First-principles data

1. trigonal KAu2CrF6 (P-31m): r2SCAN+U formation energy from the elements -1.90 eV atom⁻¹